First-principles data

r2SCAN with spin-orbit coupling, self-consistent run on orthorhombic YCo5 (space group Imma) finished: self-consistent anisotropy constant K in r2SCAN = 3.12 MJ/m³, self-consistent anisotropy energy per magnetic atom in r2SCAN = 0.323 meV
r2SCAN with spin-orbit coupling, self-consistent run on orthorhombic Y4Co19Ir (space group Imm2) finished: self-consistent anisotropy constant K in r2SCAN = 4.70 MJ/m³, self-consistent anisotropy energy per magnetic atom in r2SCAN = 0.520 meV
r2SCAN with spin-orbit coupling, self-consistent run on orthorhombic TaMnAl (space group Cmcm) finished: self-consistent anisotropy constant K in r2SCAN = 2.44 MJ/m³, self-consistent anisotropy energy per magnetic atom in r2SCAN = 0.682 meV
r2SCAN with spin-orbit coupling, self-consistent run on orthorhombic FeNi2 (space group Immm) finished: self-consistent anisotropy constant K in r2SCAN = 0.85 MJ/m³, self-consistent anisotropy energy per magnetic atom in r2SCAN = 0.058 meV
r2SCAN with spin-orbit coupling, self-consistent run on tetragonal Mn7Ir4Ga (space group I-4m2) finished: self-consistent anisotropy constant K in r2SCAN = 5.56 MJ/m³, self-consistent anisotropy energy per magnetic atom in r2SCAN = 0.827 meV
r2SCAN with spin-orbit coupling, self-consistent run on hexagonal FeNi7 (space group P-6m2) finished: self-consistent anisotropy constant K in r2SCAN = 0.18 MJ/m³, self-consistent anisotropy energy per magnetic atom in r2SCAN = 0.012 meV
r2SCAN with spin-orbit coupling, self-consistent run on tetragonal Fe4Co4C (space group I4/mmm) finished: self-consistent anisotropy constant K in r2SCAN = 0.14 MJ/m³, self-consistent anisotropy energy per magnetic atom in r2SCAN = 0.011 meV